Task: estimate the r²SCAN+rVV10 result for the etch step (*Ge)(*Si)SiCl2 + Cl(g) → (*Ge)SiCl3 + *Si• (Cl• breaking the Si-Si back bond; once the site has reacted with 1 Cl2) on 2×1-reconstructed Si0.5Ge0.5(100) surface, one Cl per dimer atom (surface unit cell of 1.22 nm²) (remark: includes the strain of a crowded layer; one random arrangement of the alloy; the path was followed in a higher electronic state).
Answer: equilibrium length of the newly formed Si-Cl bond in the optimized product structure 2.05 Å

Q: What does r²SCAN+rVV10 give for the etch step (*Si)(*SiH)2SiH + Cl2(g) → (*Si)(*SiH)SiHCl + *SiHCl (Cl2 breaking the Si-Si chain bond) on Si(110), with one H on each top Si atom (1.25 nm² cell)?
A: The product Si–Cl bond length (shorter of the two newly formed bonds) is 2.07 Å and the longer new Si-Cl bond, product-state length is 2.07 Å.